We ran MACE-MPA-0 (machine-learned potential) on WRu2Pt in Cmcm and found that its atomic volume is 14.7 A^3/atom.
When GaAl2As3 in Pmn21 is calculated with DFT-PBEsol, the formation enthalpy is -0.39 eV atom⁻¹.
We ran DFT-PBEsol on the MnPt2Sn4 (10-11) surface in R-3m (11.1 Å thick layer) and found that its DOS near E_F (about ±0.2 eV) is 0.474 states/eV per atom and its maximum local spin moment is 3.642 μ_B.
When In substituting for Al in chalcopyrite CuAlSe2 in I-42d (1 in 8) is calculated with hybrid DFT (HSE06), the computed maximum bandgap in the neighbourhood of the Fermi energy is 2.024 eV and the computed HOMO-LUMO gap is 2.024 eV. Experimentally, undoped CuAlSe2 (chalcopyrite, I-42d) has a band gap of 2.67 eV (298 K).
We ran hybrid DFT (HSE06) on the (100) surface of Fe3Ni2 in Pmna (6.0 Å film) and found that its computed bandgap is 0.00 eV.
When the YZrP2 (11-20) surface in R-3m (13.3 Å thick layer) is calculated with DFT (r2SCAN), the work function is 3.54 eV.
When the Sc4GaN5 (0 1 0) surface in Immm (6.7 Å thick layer) is calculated with SCAN+rVV10 (remark: doubtful: it includes the strain energy of another functional's geometry), the surface energy per unit area is 1.43 J m⁻².
We ran DFT-PBEsol on Nb2W8Mo in C2/m and found that its DOS near E_F (about ±0.4 eV) is 0.427 states/eV per atom.
We ran DFT-PBEsol on the (0001) surface of NiSnSb in R-3m (7.0 Å film) and found that its surface energy per unit area is 0.51 J m⁻².
We ran r2SCAN+SOC on TaRuCu2 in I4/mmm and found that its DOS near E_F (about ±0.2 eV) is 0.393 states/eV per atom and its average electron speed at the Fermi level is 4.278 10⁵ m/s.
We ran DFT-PBEsol on a neutral Cu vacancy defect in Mo3Ir2Cu3 in R32 (periodic cell with 32 atoms) and found that its DOS near E_F (about ±0.4 eV) is 0.689 states/eV per atom.
We ran vdW-DF-C09 on a sheet of Ta2W3S10 in Cm (2-layer stack) and found that its DOS near E_F (about ±0.2 eV) is 0.323 states/eV per atom.
When Pb at the Mg position in MgTi2Sn in P4/mmm (doped with 25% lead) is calculated with AM05, the DOS near E_F (about ±0.4 eV) is 0.960 states/eV per atom.
We ran DFT (r2SCAN) on neutral interstitial N in Ca2VN3 in Cmc21 (periodic cell with 36 atoms) and found that its net spin magnetization integrated over the cell is 1 μ_B and its maximum local spin moment is 0.259 μ_B.
We ran DFT (LDA) on a neutral H interstitial in CsHSe in R3m (36-atom cell, from the pure elements) (remark: doubtful: it includes the strain energy of another functional's geometry) and found that its E_form is 1.34 eV.
We ran hybrid DFT (HSE06) on a (11-20) film of PtAu3 (around 7 Å thick, {110} surface in the parent cubic setting) (remark: doubtful) and found that its DOS near E_F (about ±0.2 eV) is 0.328 states/eV per atom.
We ran PET-OMAD-S (machine-learned potential) on a neutral Pd vacancy (site 6 of 7) in Pd11In5 in P2/m (32-atom cell, In-rich) and found that its E_form is 0.59 eV.
We ran DFT (r2SCAN) on Ni2Pt2AlSi7 in Fmm2 (remark: doubtful) and found that its mixing energy relative to NiPtAl4 and NiPtSi4 in the P4/mmm structure is -61.75 meV/atom.
We ran DFT (r2SCAN) on the (100) surface of Mg2Ir3Zn6 in C2/m (8.6 Å film) and found that its work function is 4.01 eV.
When a neutral Al vacancy defect in MgGa6Al in P4/mmm (periodic cell with 32 atoms) is calculated with DFT-PBEsol, the DOS near E_F (about ±0.4 eV) is 0.401 states/eV per atom.
When Nb at the Ta position in Zr2TaMoC4 in P1 (1 out of 4) is calculated with DFT-PBEsol (remark: doubtful: the cells may differ in a second way, such as a distortion that only some of them made, so their differences needn't come from the stated change), the DOS near E_F (about ±0.4 eV) is 0.355 states/eV per atom.
When Zn at the Al position in perovskite Ti3AlC (1 out of 8) is calculated with r2SCAN+rVV10+SOC, the DOS near E_F (about ±0.4 eV) is 0.605 states/eV per atom.
We ran hybrid DFT (HSE06) on ScGa3N4 in P-43m and found that its atomic volume is 12.1 A^3/atom.
We ran DFT-PBEsol on the Cd5ZnO6 (0 1 0) surface in C2/m (4.9 Å thick layer) and found that its surface energy per unit area is 1.33 J m⁻².